* a-InGaZnO4 (low density, 4.75 g/cc), O atom (bonded to 2 In and 2 Zn; 2.85 Å from the defect) at an O vacancy holding two H (charge 0; as two H on metals; the missing O was bonded to 2 In, 1 Ga and 1 Zn; nearest metals In at 2.0 Å, Ga at 2.3 Å, Zn at 2.6 Å, In at 2.6 Å and Zn at 3.5 Å): DFT (r2SCAN) (remark: such values missed their lab check; a learned potential made the glass; includes a lasting rearrangement of the glass; the sign means little, as η is near 1) electric quadrupole coupling constant C_Q of the O-17 nucleus -1.74 MHz, quadrupolar asymmetry parameter ηQ 0.90
* amorphous InGaZnO_x (In/Ga/Zn molar ratio 2/3/1), O atom (bonded to 2 In and 2 Ga; 3.75 Å from the defect) at an O vacancy holding one H (charge -1; as H on metal; the missing O was bonded to 1 In and 2 Ga; nearest metals In at 1.8 Å, Ga at 1.8 Å, Ga at 2.4 Å, Zn at 2.8 Å and In at 2.9 Å): LAK on r²SCAN geometries (remark: such values missed their lab check; a learned potential made the glass; metals trap two of the electrons, and in HSE06 such forms are almost never as stable as charge +1) electric quadrupole coupling constant C_Q of the O-17 nucleus 3.70 MHz
* amorphous Ga-Zn oxide (Ga:Zn = 2:1), O atom (bonded to 2 Ga and 1 Zn at 1.82 to 1.98 Å) (the higher in coupling of 2 such), defect-free, quenched sample 8: LAK on r²SCAN geometries (remark: such values missed their lab check; a learned potential made the glass) electric quadrupole coupling constant C_Q of the O-17 nucleus 5.61 MHz
* amorphous In-Ga oxide (In:Ga = 3:1), O atom (bonded to 3 In; 2.96 Å from the defect) at an O vacancy (charge +2; the missing O was bonded to 3 In and 1 Ga; nearest metals In at 2.1 Å, In at 2.2 Å, In at 2.6 Å, Ga at 2.6 Å and In at 3.6 Å): DFT (r2SCAN) (remark: such values missed their lab check; a learned potential made the glass) electric quadrupole coupling constant C_Q of the O-17 nucleus 5.81 MHz, quadrupolar asymmetry parameter ηQ 0.60
* amorphous In-Ga oxide (In:Ga = 1:5), O atom (bonded to 2 In and 1 Ga; 2.58 Å from the defect) at an O vacancy (charge 0; the missing O was bonded to 3 Ga; nearest metals Ga at 1.5 Å, Ga at 1.8 Å, Ga at 2.4 Å, Ga at 2.9 Å and In at 3.6 Å): LAK on r²SCAN geometries (remark: such values missed their lab check; a learned potential made the glass) electric quadrupole coupling constant C_Q of the O-17 nucleus 3.88 MHz
* amorphous In-Zn mixed oxide with a molar In-to-Zn ratio of 2:1, O atom (bonded to 3 In; 3.95 Å from the defect) at an O vacancy holding one H (charge -1; as H on metal; the missing O was bonded to 4 In; nearest metals In at 2.0 Å, In at 2.2 Å, In at 2.3 Å, In at 2.6 Å and Zn at 3.5 Å): DFT (r2SCAN) (remark: such values missed their lab check; a learned potential made the glass; it may ionize in a larger cell; metals trap two of the electrons, and in HSE06 such forms are almost never as stable as charge +1) electric quadrupole coupling constant C_Q of the O-17 nucleus 4.07 MHz, quadrupolar asymmetry parameter ηQ 0.67
* amorphous InGaZnO_x (In/Ga/Zn molar ratio 1/4/1), O atom (bonded to 1 In and 2 Ga; 3.06 Å from the defect) at interstitial H (charge -1; as a hydroxyl; nearest metals Ga at 2.3 Å, Ga at 2.4 Å, Ga at 2.6 Å, Ga at 2.7 Å and Ga at 2.8 Å): DFT (r2SCAN) (remark: such values missed their lab check; a learned potential made the glass; metals trap two of the electrons, and in HSE06 such forms are almost never as stable as charge +1; includes a lasting rearrangement of the glass) electric quadrupole coupling constant C_Q of the O-17 nucleus 4.65 MHz, quadrupolar asymmetry parameter ηQ 0.43
* amorphous In-Ga mixed oxide with a molar In-to-Ga ratio of 1:2, O atom (bonded to 2 In and 2 Ga; 3.25 Å from the defect) at interstitial H (charge -1; as a hydroxyl; nearest metals In at 2.5 Å, In at 2.5 Å, In at 2.5 Å, Ga at 2.9 Å and Ga at 3.1 Å): LAK on r²SCAN geometries (remark: such values missed their lab check; a learned potential made the glass; metals trap two of the electrons, and in HSE06 such forms are almost never as stable as charge +1; includes a lasting rearrangement of the glass) electric quadrupole coupling constant C_Q of the O-17 nucleus 2.81 MHz